DFT results

PBEsol predicts that CeFeSi [P4/nmm] (remark: doubtful) has a density of states within about 0.2 eV of the Fermi level of 1.271 states/eV per atom and a spin polarisation near the Fermi level of 30.60 %.

PET-OMat-S (machine-learned potential) gives P$_\text{As}^{0}$ (site 8 of 8) in As$_{4}$P [Cm] (supercell of 30 atoms, under phosphorus-rich conditions) (remark: doubtful: it includes the strain energy of another functional's geometry) a formation energy of 0.09 eV.

PBE gives the (001) rutile titanium(IV) oxide surface (5.9 Å thick film) a computed smallest direct gap of 2.720 eV. As measured, bulk TiO2 (rutile, P42/mnm) has a smallest direct gap of 3.2 eV.

LDA gives a 2D sheet of TiSnS$_{2}$Se$_{2}$ [Cm] (3L) (remark: doubtful) a work function of 6.11 eV.

PBE+D3 gives a 2D sheet of vulcanite (cupric telluride) (1-layer) a cleavage energy of 0.45 J/m2.

PBE+D3(BJ) predicts that Nb$_{2}$Mo$_{2}$S$_{5}$Se$_{3}$ [P3m1] (remark: doubtful) has a density of states within about 0.4 eV of the Fermi level of 0.383 states/eV per atom.

PBE gives the (010) TiIrO$_{4}$ surface [Cmmm] (9.7 Å thick film) a work function of 5.81 eV.

LDA gives MgCd3O4 [Cm] a computed smallest direct gap of 0.162 eV.